With r2SCAN+rVV10, we obtain for the etch step (*Ge)(*GeH)(*Si)SiH + F2(g) → (*GeH)(*Si)SiHF + *GeF (F2 breaking the Si-Ge back bond) on dimerized Si0.5Ge0.5(100)-(2×1) with all dimer atoms singly capped by hydrogen (Si site with initial bond lengths Si–H 1.49 Å, Si–Si 2.36 Å, Si–Ge 2.40 and 2.45 Å, cleavage of the 2.40 Å bond, 1.22 nm² surface cell) (remark: its k-points omit Γ, so the gap may be too wide; one random arrangement of the alloy) a calculated initial thin-slab band gap including surface states of 1.68 eV and a calculated post-step slab gap (thin slab, incl. surface states, free of gaseous products) of 1.80 eV.
With harmonic transition-state theory on optB88-vdW//rev-vdW-DF2, we obtain for the SiF2CH3* fragmentation step giving CH3* + SiF2* on an Ru(0001) slab (remark: the same calculation in rev-vdW-DF2 missed its lab check on barriers) a log₁₀ of the forward rate constant kf (s⁻¹) at 200 °C of 8.6, a log₁₀ of the forward rate constant kf (s⁻¹) at 300 °C of 9.3, a log₁₀ of the forward rate constant kf (s⁻¹) at 400 °C of 9.7 and a base-10 logarithm of the per-site reverse rate constant in s⁻¹ at 300 °C and unit coverages of 7.2.